Within r2SCAN, trigonal Y2Au6Zn (space group P-3m1, No. 164) is found to have a calculated bandgap of 0.00 eV.